Formula	Symmetry	Case	Functional	Remark	Result
NiSe2	-	2D sheet	PBEsol	-	EA 4.82 eV
SnGePb5Si	P222	-	PBEsol	-	density of states within about 0.4 eV of the Fermi energy 0.252 states/eV per atom
C2N4Si	Pn-3m, #224	point defect Co_C, sublattice concentration 1/16	LDA	-	total spin moment per cell 1 μ_B; maximum local spin moment 1.106 μ_B
RhCu4Al5	P4/m	(110) surface, 13.9 Å film	HISS	doubtful	density of states within about 0.2 eV of the Fermi energy 0.234 states/eV per atom
O2Po	Fm-3m, #225	point defect Sb_Po, sublattice concentration 1/16	PBEsol+D3(BJ)	-	total spin moment per cell 0.999 μ_B; maximum local spin moment 0.247 μ_B
Sc4Zr5	I4/mmm	(110) surface, 20.2 Å film	HISS	-	workfunction 2.88 eV
HfTiNi2	P21/m	(010) surface, 5.9 Å film	HISS	doubtful: it includes the strain energy of another functional's geometry	surface energy γ 2.36 J/m²
WCo4Al	P-3m1	(10-10) surface, 8.0 Å film	r2SCAN	-	surface energy γ 2.37 J/m²